- Cu₂NiSi in #123: r²SCAN magnitude of the Ni quadrupole coupling constant 21.7 MHz, highest Ni NQR frequency 10.9 MHz, electric field gradient (EFG) V_zz at silicon nuclei 1.20 ×10²¹ V/m², EFG asymmetry (Si) 0.00
- LaSCl in #129: r2SCAN+rVV10 magnitude of the S quadrupole coupling constant 0.548 MHz, highest S NQR frequency 0.274 MHz, electric field gradient (EFG) V_zz at chlorine nuclei 0.21 ×10²¹ V/m², EFG asymmetry (Cl) 0.00, magnitude of the Cl quadrupole coupling constant 0.413 MHz, highest Cl NQR frequency 0.207 MHz
- ZrCuIn in P-62m: r²SCAN magnitude of the In quadrupole coupling constant 105 MHz, highest In NQR frequency 16.2 MHz
- C₁₄H₁₆Cl₂PtS₂ in #2: r2SCAN+rVV10 magnitude of the Cl quadrupole coupling constant 42.9 MHz, highest Cl NQR frequency 21.6 MHz
- ScAg₈In₂ in #12: r²SCAN magnitude of the In quadrupole coupling constant 43.8 MHz, highest In NQR frequency 6.75 MHz
- C22H30CuN4O14S2 in P-1: r2SCAN+rVV10 magnitude of the S quadrupole coupling constant 1.52 MHz, highest S NQR frequency 0.816 MHz
- Ta₂NbTe₆ in #12: r2SCAN+rVV10 magnitude of the Nb quadrupole coupling constant 41.4 MHz, highest Nb NQR frequency 6.50 MHz
- Cs₄VCl₆ in #128: r2SCAN+U+rVV10 magnitude of the V quadrupole coupling constant 2.64 MHz, highest V NQR frequency 0.566 MHz